Calculations on Ru substituting for Cr in C15 NbCr2 [Fd-3m] (1 in 16) with OFR2 (remark: doubtful: it includes the strain energy of another functional's geometry) yield a substitution energy of -0.18 eV.
Calculations on the (11-20) surface of CdZn3Se2Te2 [R3m] (6.3 Å film) with HSE06 yield a calculated smallest direct gap of 2.543 eV.